hydrogen-terminated Si(001)-2×1 surface, in-plane strain +3.0% (positive = tensile), reaction Ge2H6(g) + H* → GeH3* + GeH4(g) (exchange with a surface group; the molecule's Ge atom gives one of its own H atoms to the leaving group, and takes the surface's) at a surface Si atom, 2.51 nm² surface cell by r2SCAN+rVV10 => Ge-Si bond length of the newly formed bond in the product 2.37 Å, Ge-H bond length of the newly formed bond in the product 1.53 Å
H-covered Si0.75Ge0.25(001)-(2×1) under −1.0% epitaxial strain, commensurate with Si, reaction Ge2H6(g) + H* → GeH3* + GeH4(g) (exchange with a surface group; the molecule's Ge atom gives one of its own H atoms to the leaving group, and takes the surface's) at a surface Si atom, 2.36 nm² surface cell by r2SCAN+rVV10 (remark: one random arrangement of the alloy) => Ge-Si bond length of the newly formed bond in the product 2.37 Å, Ge-H bond length of the newly formed bond in the product 1.53 Å